| crystal | theory | remark | rate per path of hopping in the easiest direction (250 °C) [s⁻¹] | rate per path of hopping in the easiest direction (400 °C) [s⁻¹] |
|---|---|---|---|---|
| single ruthenium adatom on two pseudomorphic layers of Pd on Ru(0001) | transition-state theory on PBEsol with r2SCAN+rVV10's prefactor | not checked against measurements; the added element's arrangement is assumed; only a scale, as the barrier is under 3 kT | 2.6e+11 | 4.1e+11 |
| isolated Ir adatom on strained Cu(111) (in-plane εxx = εyy = −3%) | transition-state theory on PBEsol with r2SCAN+rVV10's prefactor | not checked against measurements; only a scale, as the barrier is under 3 kT | 1.8e+11 | 3e+11 |